When P_O in low quartz (SiO2) (N↑ − N↓ equivalent to 1 μB at q = 0 and 0 μB at q = -1) is calculated with HISS (remark: such barriers missed their lab check, and real ones can be far lower), the classical capture barrier from the configuration-coordinate curves (electron capture at charge 0) is 1.27 eV and the Marcus capture barrier (electron capture at charge 0) is 1.20 eV.
We ran rev-vdW-DF2 on Al(dmap)(CH3) adsorbed on Ni(111) (dmap: 1-dimethylamino-2-propoxide) and found that its shortest bond from adsorbate Al to surface Ni is 2.41 Å, its shortest bond from adsorbate O to surface Ni is 2.05 Å, its Al-C bond length within the adsorbate is 1.99 Å, its longest C-C bond length within the adsorbate is 1.53 Å, its Al-O bond length within the adsorbate is 1.83 Å and its C-O bond length within the adsorbate is 1.43 Å.